First-principles data

RuBr2 (P-3m1, No. 164), carriers: holes by PBEsol, with the gap widened to HSE06's → electronic part of the relative permittivity after widening the bandgap to that of HSE06 7.1, static relative permittivity εr with the bandgap opened to match HSE06 7.5
r-BN, carriers: holes by PBEsol, with the gap widened to HSE06's → electronic part of the relative permittivity after widening the bandgap to that of HSE06 3.7, static relative permittivity εr with the bandgap opened to match HSE06 5.0
Ca4SbBr5 (Cmmm, No. 65), carriers: holes by PBEsol, with the gap widened to HSE06's → electronic part of the relative permittivity after widening the bandgap to that of HSE06 4.0, static relative permittivity εr with the bandgap opened to match HSE06 10.5
MoS2 (P63/mmc, No. 194), carriers: holes by PBEsol, with the gap widened to HSE06's → electronic part of the relative permittivity after widening the bandgap to that of HSE06 11.5, static relative permittivity εr with the bandgap opened to match HSE06 11.7
HoNaS2 (R-3m, No. 166), carriers: electrons by PBEsol, with the gap widened to HSE06's (remark: 4f levels left out) → electronic part of the relative permittivity after widening the bandgap to that of HSE06 4.8, static relative permittivity εr with the bandgap opened to match HSE06 14.2
WSeS (R3m, No. 160), carriers: holes by PBEsol, with the gap widened to HSE06's → electronic part of the relative permittivity after widening the bandgap to that of HSE06 11.7, static relative permittivity εr with the bandgap opened to match HSE06 11.9
SnAl2ZnAs4 (I-42m, No. 121) by PBEsol, with the gap widened to HSE06's → electronic part of the relative permittivity after widening the bandgap to that of HSE06 10.1, static relative permittivity εr with the bandgap opened to match HSE06 12.1
PtS (P42/mmc, No. 131) by PBEsol, with the gap widened to HSE06's → electronic part of the relative permittivity after widening the bandgap to that of HSE06 11.5, static relative permittivity εr with the bandgap opened to match HSE06 12.6